Calculated properties

1. β-Si3N4(0001) with 6.0 NH2 and 6.0 NH per nm², F atom (in F5H5HfN3W; bonded to W; accepting an H bond from N; one of 3 alike) of the adsorbed product of the step Hf-N-H* + WF6 → Hf-N-WF5* + HF (earlier: HfCl4 binds at N-H and loses Cl as HCl, then NH3 replaces the grafted group's Cl with NH2, releasing HCl (three times)), coverage 0.67 per nm²: PBEsol ΔSCF on r2SCAN+rVV10 geometries (remark: not checked against measurements; the product may have lower forms) F 1s CLS vs. W-bonded F in gas-phase WF<sub>6</sub> -4.27 eV